HSE06 on r2SCAN geometries predicts that an O atom (bonded to 1 In, 1 Ga and 1 Zn; 3.95 Å from the defect) at an O vacancy (charge +2; the missing O was bonded to 2 In and 2 Zn; nearest metals In at 2.2 Å, In at 2.4 Å, Zn at 2.7 Å, Zn at 2.9 Å and Zn at 3.1 Å) in InGaZnO₄ (amorphous, quench rate = 270 K/ps) (remark: such values missed their lab check; a learned potential made the glass) has a ¹⁷O NMR quadrupolar coupling parameter C_Q of 4.72 MHz.